DFT results

With DFT (r2SCAN), we obtain for V₃MoO₆ (R32) (remark: the magnetic order is undecided) a largest atom-resolved magnetic moment of 1.51 μB and a saturation magnetic polarisation Js of 0.45 T.